Computed values

compound	case	method	remark	enthalpy of mixing from the two-dimensional end members SnS$_{2}$ and SnSe$_{2}$ of the same structure type [meV atom⁻¹]
SnSeS	2D sheet	DFT-HSE06	doubtful: it includes the strain energy of another functional's geometry	6.358